Ar_i in bixbyite scandium(III) oxide was studied in DFT (r2SCAN), where its minimum Ar–O interatomic distance in charge state -1 equals 2.38 Å.